First-principles data

Task: estimate the r²SCAN on r²SCAN+rVV10 geometries result for the reaction Si-O + H2 → Si-H + H-O of one molecule with one Si-O bond in amorphous Hf$_2$Si$_2$O$_5$N$_2$ network (at one 1.61 Å bond picked for a low transition state, with the attacked Si bonded to 3 O and 1 N, and the leaving O to 1 Si and 1 Hf at an angle of 97° to the bond) (remark: not checked against measurements; a learned potential made the glass; other bonds change too; the search is unsure in glasses with a metal).
Answer: relative energy ΔE of the reactant complex (free gas + empty glass = 0) 0.60 eV